{"formula": "TaW2MoP4", "sg": "P-6m2", "case": "(11-20)-oriented surface, 4.8 Å thin film", "xc": "r2SCAN", "work function φ [eV]": 4.6}
{"formula": "Hf5VRu4", "sg": "P4/mmm", "case": "(110) surface, 4.5 Å film", "xc": "HISS", "remark": "not the ground state; doubtful", "work function φ [eV]": 3.9}
{"formula": "cadmium iodide", "case": "aluminum-for-cadmium substitution in a sheet, site fraction 1/12", "xc": "vdW-DF2", "work function φ [eV]": 4.7}
{"formula": "TiV2C2", "sg": "Immm", "case": "(010)-oriented surface, 4.0 Å thin film", "xc": "HSE06", "work function φ [eV]": 3.9}
{"formula": "ScCr6Ge6", "sg": "P6/mmm", "case": "(10-11)-oriented surface, 11.5 Å thin film", "xc": "r2SCAN", "remark": "doubtful: the cells may be in different spin or electronic states, so their differences needn't come from the stated change", "work function φ [eV]": 4.6}
{"formula": "LaNiSi2", "case": "(11-20) film, about 8 Å thick (on the ordered crystal's own axes), with Y for the outermost La", "xc": "vdW-DF-cx", "work function φ [eV]": 4.0}
{"formula": "AuCu2In4", "case": "(100) film, about 11 Å thick (on the ordered crystal's own axes), with Ag for the outermost In", "xc": "PBEsol", "work function φ [eV]": 4.2}
{"formula": "La2AuGe", "sg": "Fm-3m", "case": "(110)-oriented surface, 7.9 Å thin film", "xc": "PBEsol", "work function φ [eV]": 3.1}
{"formula": "MgVGe", "sg": "P4/nmm", "case": "(100) surface, 5.7 Å film", "xc": "r2SCAN", "remark": "doubtful", "work function φ [eV]": 4.1}
{"formula": "NiCu2Sn4", "sg": "C2/m", "case": "(010)-oriented surface, 10.3 Å thin film", "xc": "HSEsol", "work function φ [eV]": 4.5}
{"formula": "CaAg4P2", "sg": "P42/mnm", "case": "(001) surface, 8.2 Å film", "xc": "r2SCAN", "work function φ [eV]": 4.8}
{"formula": "TiNbNi", "sg": "Ima2", "case": "(010)-oriented surface, 9.1 Å thin film", "xc": "r2SCAN+rVV10", "work function φ [eV]": 3.6}